At the diffusion Monte Carlo on cohesion (with LDA's fixed nodes, against r2SCAN) level, CsTe2S4 [P1, #1] shows a change in cohesive energy on going from DFT to diffusion QMC of -0.08 eV atom⁻¹.

At the DFT-HSE06 level, 8H-SiC shows a calculated VBM–CBM gap of 2.6 eV. When SiC (P63mc) is measured, the band gap is 2.86 eV (8H, indirect, exciton gap).

At the DFT-HSE06 level, Ba2(NO3)(OH)3 [P-62m] shows a calculated VBM–CBM gap of 4.4 eV.

At the r2SCAN0 level, Lu2HgTe4 [Fd-3m, #227] shows a calculated lowest direct bandgap of 0.72 eV, a ρ of 7.36 g cm⁻³ and an energy above the convex hull of competing phases of 13 meV atom⁻¹.

At the DFT-HSE06 level, chalcopyrite ZnSiP2 [I-42d, #122] shows a calculated VBM–CBM gap of 2.0 eV. Experimentally, it has a band gap of 2.07 eV (chalcopyrite, pseudodirect).

At the r2SCAN+rVV10 level, the (211) surface of Hg3S2F2 [I213, #199] (remark: perhaps lowered by a distortion) shows a surface energy γ of 0.6 J m-2.

According to DFT-r2SCAN, Cr9FeB6 [I4/m, #87] has a bulk modulus of 240 GPa.

At the r2SCAN+rVV10 level, the (010) surface of wurtz-stannite Ag2CdSiS4 shows a surface energy γ of 0.3 J m-2.